Calculated properties

Task: estimate the r2SCAN+rVV10 result for a free-standing (110) slab of polar orthorhombic (Pca21) HfO2 with 8 cation layers (polar direction c, at the film's own equilibrium in-plane lattice, areas of the bulk-truncated cell, no surface passivation) (remark: not checked against measurements).
Answer: mean bond length of O bound to 2 cations (at the surface) 2.00 Å, mean Bader charge of O bound to 2 cations (at the surface) -1.26 e, mean bond length of O bound to 3 cations (at the surface) 2.10 Å and mean Bader charge of O bound to 3 cations (at the surface) -1.31 e

Task: estimate the r2SCAN+rVV10 result for a free-standing (112) film of 8 cation layers cut from tetragonal (P42/nmc) ZrO2 (indexed on a 3.6 × 3.6 × 5.2 Å cell, 1×2 cell, bare) (remark: not checked against measurements; it may have no barrier to the lower form; only metastable).
Answer: mean bond length of O bound to 2 cations (at the face with the lower vacuum level) 2.02 Å, mean Bader charge of O bound to 2 cations (at the face with the lower vacuum level) -1.25 e, mean bond length of O bound to 3 cations (at the face with the lower vacuum level) 2.15 Å and mean Bader charge of O bound to 3 cations (at the face with the lower vacuum level) -1.32 e

Q: What does r2SCAN+rVV10 give for a free-standing (001) slab of polar orthorhombic (Pca21) Hf0.5Zr0.5O2 with 3 cation layers (adsorbate-free, polar along c, Hf and Zr ordered in alternate layers) (remark: not checked against measurements; it may have no barrier to the lower form; only metastable)?
A: The mean bond length of O bound to 2 cations (at the polarization's positive face) is 2.00 Å, the mean Bader charge of O bound to 2 cations (at the polarization's positive face) is -1.29 e, the mean bond length of O bound to 4 cations (at the polarization's positive face) is 2.26 Å and the mean Bader charge of O bound to 4 cations (at the polarization's positive face) is -1.39 e.